Calculated properties

## trigonal S3Se2TeTi3 (P3m1)
HSE06 hybrid DFT results
D(E) averaged from about 0.2 eV below to about 0.2 eV above E_F: 0.194 states/eV per atom

## CaScPt2Ga2 (P-3m1)
r2SCAN+rVV10 results
D(E) averaged from about 0.2 eV below to about 0.2 eV above E_F: 0.530 states/eV per atom

## hexagonal Al2CuIr (P63mc)
LAK results
D(E) averaged from about 0.2 eV below to about 0.2 eV above E_F: 0.406 states/eV per atom

## hexagonal HfNiP (P-6m2)
HSE06 hybrid DFT results
D(E) averaged from about 0.2 eV below to about 0.2 eV above E_F: 0.426 states/eV per atom
average Fermi velocity: 5.314 10⁵ m/s

## cubic AlMoTi2 (Fm-3m)
AM05 results
D(E) averaged from about 0.2 eV below to about 0.2 eV above E_F: 0.704 states/eV per atom
average Fermi velocity: 3.208 10⁵ m/s

## orthorhombic AuSn2 (Pnnm)
BEEF-vdW results
remark: doubtful: it relaxed to a cell whose proportions differ from the given one's by over 8%
D(E) averaged from about 0.2 eV below to about 0.2 eV above E_F: 0.386 states/eV per atom

## tetragonal GaGeV4 (P4/mmm), (001) in-plane biaxial strain of +2%, no out-of-plane cell relaxation
mBEEF results
D(E) averaged from about 0.2 eV below to about 0.2 eV above E_F: 0.722 states/eV per atom
E_strained − E_unstrained: 16.43 meV per atom
avg. in-plane stress (+ = tension): 8.661 GPa

## WC-type MoP, (11-20) in-plane biaxial strain of +2%, no out-of-plane cell relaxation
HISS results
D(E) averaged from about 0.2 eV below to about 0.2 eV above E_F: 0.281 states/eV per atom
average Fermi velocity: 8.037 10⁵ m/s
E_strained − E_unstrained: 22.81 meV per atom
avg. in-plane stress (+ = tension): 12.53 GPa

## trigonal Mn2OSe (P3m1), at a pressure of 1 GPa
GGA-PBEsol results
D(E) averaged from about 0.2 eV below to about 0.2 eV above E_F: 0.610 states/eV per atom
average Fermi velocity: 2.146 10⁵ m/s
DOS spin polarization near E_F: 30.68 %
largest local magnetic moment (spin contribution): 2.312 Bohr magnetons

## Zr3V2Zn (P4/mmm)
r2SCAN+D3(BJ)-ATM results
remark: not the ground state; doubtful
D(E) averaged from about 0.2 eV below to about 0.2 eV above E_F: 1.476 states/eV per atom

## orthorhombic AgHg3 (Cmmm)
HISS results
D(E) averaged from about 0.2 eV below to about 0.2 eV above E_F: 0.243 states/eV per atom
average Fermi velocity: 12.92 10⁵ m/s

## PdAl4Si (R-3m)
DFT-LDA results
D(E) averaged from about 0.2 eV below to about 0.2 eV above E_F: 0.314 states/eV per atom

## trigonal Pt3SSe2Te3 (P3m1), +3% uniaxial deformation along [1-100]
r2SCAN+rVV10 results
remark: doubtful
D(E) averaged from about 0.2 eV below to about 0.2 eV above E_F: 0.300 states/eV per atom

## hexagonal Ga2Sr (P6/mmm)
optB88-vdW results
D(E) averaged from about 0.2 eV below to about 0.2 eV above E_F: 0.467 states/eV per atom
average Fermi velocity: 5.083 10⁵ m/s

## rhombohedral Ga5N2Sb3 (R3m)
HISS results
D(E) averaged from about 0.2 eV below to about 0.2 eV above E_F: 0.094 states/eV per atom

## trigonal BaSi2
HSE06 hybrid DFT results
D(E) averaged from about 0.2 eV below to about 0.2 eV above E_F: 0.198 states/eV per atom
average Fermi velocity: 6.334 10⁵ m/s

## rhombohedral Ca2CuPd3 (R-3m), in the Ca2Pd3Ag lattice
HSE06 hybrid DFT results
D(E) averaged from about 0.2 eV below to about 0.2 eV above E_F: 0.308 states/eV per atom

## orthorhombic C3Ti2Zr (Immm), in the Ti2VC3 lattice
HSE06 hybrid DFT results
D(E) averaged from about 0.2 eV below to about 0.2 eV above E_F: 0.094 states/eV per atom

## cubic RhV2 (Fd-3m), in the Fe2Rh lattice
HSE06 hybrid DFT results
D(E) averaged from about 0.2 eV below to about 0.2 eV above E_F: 0.449 states/eV per atom

## tetragonal Al3In2Zn (P4/mmm)
r2SCAN meta-GGA results
remark: doubtful
D(E) averaged from about 0.2 eV below to about 0.2 eV above E_F: 0.364 states/eV per atom

## cubic MnNi3S4 (P-43m)
r2SCAN meta-GGA results
D(E) averaged from about 0.2 eV below to about 0.2 eV above E_F: 0.511 states/eV per atom

## WOF3 (Cmcm)
DFT-LDA results
D(E) averaged from about 0.2 eV below to about 0.2 eV above E_F: 0.835 states/eV per atom

## orthorhombic CdO6PtSn2 (Cmmm), at a pressure of 6 GPa
r2SCAN+rVV10 results
D(E) averaged from about 0.2 eV below to about 0.2 eV above E_F: 0.057 states/eV per atom

## δ′-NNb (P63/mmc), +1.5% [1-100] uniaxial strain, lateral dimensions fixed
WC+SOC results
D(E) averaged from about 0.2 eV below to about 0.2 eV above E_F: 0.216 states/eV per atom
average Fermi velocity: 4.434 10⁵ m/s

## trigonal MoReS3Se (P3m1)
r2SCAN+D3(BJ)+SOC results
D(E) averaged from about 0.2 eV below to about 0.2 eV above E_F: 0.477 states/eV per atom

## orthorhombic PdPtTa2 (Amm2), in the Zr2PtPd lattice
r2SCAN meta-GGA results
D(E) averaged from about 0.2 eV below to about 0.2 eV above E_F: 1.171 states/eV per atom
average Fermi velocity: 2.474 10⁵ m/s
intraband plasma frequency ω_p (isotropic average): 3.834 eV
bulk resistivity × MFP, directional mean: 11.35 10⁻¹⁶ Ω m²

## TiTaW2Mo4 (P4/mmm)
r2SCAN meta-GGA results
D(E) averaged from about 0.2 eV below to about 0.2 eV above E_F: 0.552 states/eV per atom

## fluorite-type PtSn2, -2.4% (110) biaxial strain
GGA-PBEsol results
D(E) averaged from about 0.2 eV below to about 0.2 eV above E_F: 0.346 states/eV per atom
average Fermi velocity: 8.441 10⁵ m/s
E_strained − E_unstrained: 10.28 meV per atom
avg. in-plane stress (+ = tension): -3.060 GPa

## cubic Ba2LiO6Ti (Fm-3m)
r2SCAN meta-GGA results
remark: doubtful: two programs disagree under PBEsol
D(E) averaged from about 0.2 eV below to about 0.2 eV above E_F: 0.677 states/eV per atom
largest local magnetic moment (spin contribution): 0.516 Bohr magnetons

## cubic AgAlSn (F-43m)
r2SCAN meta-GGA results
D(E) averaged from about 0.2 eV below to about 0.2 eV above E_F: 0.304 states/eV per atom
average Fermi velocity: 11.51 10⁵ m/s
intraband plasma frequency ω_p (isotropic average): 6.989 eV
bulk resistivity × MFP, directional mean: 12.07 10⁻¹⁶ Ω m²

## tetragonal Fe3Zn (P4/mmm)
r2SCAN+SOC results
D(E) averaged from about 0.2 eV below to about 0.2 eV above E_F: 0.516 states/eV per atom
largest local magnetic moment (spin contribution): 2.892 Bohr magnetons
largest single-atom μ_orb (magnitude): 0.043 Bohr magnetons

## tetragonal CoGeNiZn (I-4m2)
HSE06 hybrid DFT results
D(E) averaged from about 0.2 eV below to about 0.2 eV above E_F: 0.254 states/eV per atom
average Fermi velocity: 7.751 10⁵ m/s